DFT results

- cubic NiGaSn (space group F4̄3m, cubic), neutral Ni vacancy (VNi), calculated in a cell of 24 atoms: r²SCAN+rVV10 density of states within about 0.4 eV of the Fermi level 0.346 states/eV per atom
- trigonal PtCuAl (space group P3̄m1, trigonal): r²SCAN lattice constant a 4.253 Å, lattice constant c 5.219 Å, density 11.60 g/cm³, mean distance to the nearest neighbour 2.547 Å, shortest distance between two atoms 2.515 Å
- monoclinic Ag₄ZnIn₂ (space group C2/m, monoclinic): WC density of states within about 0.2 eV of the Fermi level 0.306 states/eV per atom
- orthorhombic In₂TeS (110) surface (space group Pmn2₁, orthorhombic), 15.6 Å thick layer: rMS-RPBEl (remark: doubtful: it includes the strain energy of another functional's geometry) surface energy 0.13 J/m2
- orthorhombic AlInCu (space group Ima2, orthorhombic): GGA-PBEsol reflectance at 589 nm 79.87 %, extinction coefficient at 589 nm 6.212, refractive index at 193 nm 0.457, extinction coefficient at 193 nm 2.033
- rhombohedral PdAuBi₆ (space group R3̄, rhombohedral): PET-OMAD-S (machine-learned potential) formation energy -0.07 eV/atom
- ZrSe2 (space group R-3m): r²SCAN+D3(BJ)-ATM mean electron effective mass 0.42 m_e
- tetragonal WRh₂Cu (100) surface (space group I4/mmm, tetragonal), 7.7 Å thick layer: GGA-PBEsol work function 4.95 eV
- Mg2GaPN4 (space group Pmn21): HSE formation energy -0.87 eV/atom
- rhombohedral SrS₂O₆ (space group R3, rhombohedral), 2D slab, 4 layers thick: HSE06+D3 electron affinity 1.90 eV
- trigonal NaLiBe₂P₂ (space group P3̄m1, trigonal), substitutional Au on the Be site (AuBe), 1/8 substitution: vdW-DF3-opt2 (remark: doubtful: it includes the strain energy of another functional's geometry) substitution energy 1.37 eV
- monoclinic Mg₃HfTi₂N₆ (space group C2/m, monoclinic), neutral N interstitial (Nᵢ), 48-atom host supercell, chemical potentials taken from the elemental phases: MS-B86bl (remark: doubtful: it includes the strain energy of another functional's geometry) formation energy 4.25 eV